PBEsol on HSE06 geometries predicts that interstitial H (charge +1; 2.5 Å into the Si from the interface; nearest its centre are H at 0.0 Å, Si at 1.7 Å and Si at 1.7 Å) in a stack of Si(001)–SiO2 interface model 2 (remark: atoms' shifts narrowly missed their lab check; one small model of the interface) has an initial-state Si 2p binding-energy shift caused by the defect (one atom 3.3 Å from the defect's centre) of 0.32 eV, an initial-state Si 2p binding-energy shift caused by the defect (one atom 3.4 Å from the defect's centre, the lower in value of 2 sorts there) of 0.32 eV, an initial-state Si 2p binding-energy shift caused by the defect (one atom 3.4 Å from the defect's centre, the higher in value of 2 sorts there) of 0.39 eV, an initial-state O 1s binding-energy shift caused by the defect (one atom 3.4 Å from the defect's centre) of 0.37 eV, an initial-state O 1s binding-energy shift caused by the defect (one atom 3.8 Å from the defect's centre) of 0.39 eV and an initial-state Si 2p binding-energy shift caused by the defect (mean over 2 atoms 3.9 Å from the defect's centre) of 0.34 eV.